With DFT (r2SCAN), we obtain for a manganese dopant on a silicon site (Mn_Si) in K2NiF4-type Ca2SiO4 (I4/mmm) (1 in 5) an a of 3.592 Å, a c-axis length of 11.67 Å, a ⟨dNN⟩ (dopant site, 6-fold coordination) of 1.871 Å and a change in average atomic volume of 1.720 %.

With DFT (r2SCAN), we obtain for a tungsten dopant on a vanadium site (W_V) in rhombohedral Nb2V3Al (R-3m) (1 in 12) an a of 4.921 Å, a c-axis length of 13.15 Å, a ⟨dNN⟩ (dopant site, 6-fold coordination) of 2.563 Å and a change in average atomic volume of 0.843 %.

Calculations on Sn4AsTe2S (P2/m) with DFT (r2SCAN) yield an a of 7.394 Å, a b of 4.269 Å and a c-axis length of 7.458 Å.

With DFT (r2SCAN), we obtain for W substituting for Sc (15-fold site) in Sc5Si3 (P63/mcm) (1 in 30) an a of 7.864 Å, a c-axis length of 5.779 Å, a ⟨dNN⟩ (dopant site, 15-fold coordination) of 3.151 Å and a change in average atomic volume of -1.583 %.